Computed values

When Ni₃Zn₁₀O₁₆ [C2/m] (temperature: 450) is calculated with r²SCAN+U, the lattice thermal conductivity along c at 450 K by the Boltzmann equation in r2SCAN+U is 1.39 W/(m K).